Simulation summary

1. InAl2N3 (Cmc21), constrained to the YAl2N3 lattice: DFT-PBE computed minimum vertical band gap 1.917 eV
2. Ca3TaO4 (Pm-3m), on the lattice of Ca3VO4: DFT-PBEsol computed electronic band gap 0.00 eV
3. titanium orthosilicate (Cmmm), (010) biaxial strain, ε∥ = +1.5%, ε⊥ = 0: PET-MAD-S 1.6 (machine-learned potential) lowest optical-branch frequency at the BZ center (negative for an imaginary mode) -76.98 cm^-1
4. pyrochlore lutetium titanate: r²SCAN+D3(BJ)-ATM heat of formation -3.64 eV per atom
5. B1 indium nitride, (001) biaxial strain, ε∥ = -2.25%, ε⊥ = 0: DFT-PBEsol lowest optical-branch frequency at the BZ center (negative for an imaginary mode) 259.9 cm^-1
6. La2FeAlO6 (R-3): DFT-PBEsol largest on-site spin moment 3.919 μ_B
7. Sn3SSe2 (P-3m1), constrained to the Pb3SSe2 lattice: PBEsol+SOC DOS within ~0.2 eV of EF 0.421 states/eV per atom
8. 1T-tin diselenide (P-3m1), strained +5.4% in shear between [1-100] and [0001]: rev-vdW-DF2 strain-induced change in total energy 2.025 meV atom⁻¹, shear stress component 0.421 GPa
9. TaWSe4 (P-3m1), -0.5% isotropic strain within the (0001) plane: r²SCAN+D3(BJ) lattice constant a 3.359 Å, lattice parameter c 26.00 Å, density 8.900 g cm⁻³, mean nearest-neighbour distance 2.557 Å, shortest W–X distance (X in the first shell) 2.542 Å, maximum first-shell bond length around tungsten 2.542 Å [experiment: unstrained W0.50Ta0.50Se2 (alloy, CdCl2 type, R-3m): density 8.999 g/cm³ (powder, X-ray density)]
10. GaAlO3 (Cm), (100) biaxial strain, ε∥ = -2.25%, ε⊥ = 0: PET-OMat-S+D3(BJ) (machine-learned potential) strain-induced change in total energy 14.12 meV atom⁻¹, average in-plane normal stress (+ tensile, − compressive) -10.45 GPa
11. manganese gallium nitride (Pm-3m), FM: DFT-PBE net spin moment 0.59 Bohr magnetons per atom
12. La2Se2HI (Pmm2), -1% isotropic strain within the (100) plane: DFT-PBEsol maximum first-shell bond length around lanthanum 2.404 Å, strain component in the direction normal to (100) 0.410 %